{"compound": "ScIrO₄", "space_group": "P2₁/c", "system": "(001)-oriented surface, 10.5 Å film", "method": "SevenNet-0 (machine-learned potential)", "surface energy [J/m2]": 0.83}
{"compound": "Ni₂AuAgSn₄", "space_group": "C2/m", "system": "(010)-oriented surface, 4.1 Å film", "method": "HSE06", "remark": "doubtful: it includes the strain energy of another functional's geometry", "surface energy [J/m2]": 0.89}
{"compound": "TiNb3C2As2", "space_group": "P3m1", "system": "(11-20) surface, 8.2 Å film", "method": "HSE06", "remark": "doubtful: it includes the strain energy of another functional's geometry", "surface energy [J/m2]": 2.50}
{"compound": "K3LaBr6", "space_group": "R-3", "system": "(11-20) surface, 8.2 Å film", "method": "rev-vdW-DF2", "remark": "doubtful: it includes the strain energy of another functional's geometry", "surface energy [J/m2]": 0.20}
{"compound": "La₃Rh₂CuIn₃", "space_group": "P-62m", "system": "(10-10)-oriented surface, 13.0 Å film", "method": "HSE06", "remark": "doubtful: it includes the strain energy of another functional's geometry", "surface energy [J/m2]": 1.02}
{"compound": "Ti₄Co", "space_group": "I4/m", "system": "(100)-oriented surface, 14.0 Å film", "method": "HSE06", "remark": "doubtful: it includes the strain energy of another functional's geometry", "surface energy [J/m2]": 2.23}
{"compound": "Fe₂Pt₅Ni₃", "space_group": "P4/mmm", "system": "(101)-oriented surface, 10.6 Å film", "method": "PET-OMat-S (machine-learned potential)", "surface energy [J/m2]": 2.09}
{"compound": "Hf₂NiP", "space_group": "P2₁/m", "system": "(010)-oriented surface, 7.1 Å film", "method": "GGA-PBEsol", "surface energy [J/m2]": 2.41}
{"compound": "ScHfP₂", "space_group": "R-3m", "system": "(11-20)-oriented surface, 12.9 Å film", "method": "r²SCAN+SOC", "remark": "doubtful: it includes the strain energy of another functional's geometry", "surface energy [J/m2]": 1.71}
{"compound": "Mg₄AgGa₅", "space_group": "P4/mmm", "system": "(110)-oriented surface, 8.4 Å film", "method": "HSE06", "remark": "doubtful: it includes the strain energy of another functional's geometry", "surface energy [J/m2]": 0.71}
{"compound": "Pb3SnS4", "space_group": "P21/m", "system": "(010) surface, 4.1 Å film", "method": "HSEsol", "remark": "doubtful: it includes the strain energy of another functional's geometry", "surface energy [J/m2]": 0.21}
{"compound": "Ag₂H₂F₅", "space_group": "Immm", "system": "(100)-oriented surface, 5.3 Å film", "method": "HSE06", "remark": "doubtful: it includes the strain energy of another functional's geometry", "surface energy [J/m2]": 0.20}
{"compound": "HfTiSiGe", "space_group": "P2₁/m", "system": "(010)-oriented surface, 3.7 Å film", "method": "MACE-MPA-0 (machine-learned potential)", "surface energy [J/m2]": 1.60}
{"compound": "MgTi₂Ir₂", "space_group": "P4/mbm", "system": "(100)-oriented surface, 11.1 Å film", "method": "HSE06", "remark": "doubtful: it includes the strain energy of another functional's geometry", "surface energy [J/m2]": 2.29}
{"compound": "AcLaS4", "space_group": "Cm", "system": "(010) surface, 5.2 Å film", "method": "GGA-PBEsol", "surface energy [J/m2]": 0.53}
{"compound": "V3Mo2Pd", "space_group": "P4/mmm", "system": "(110) surface, 8.7 Å film", "method": "GGA-PBEsol", "surface energy [J/m2]": 2.60}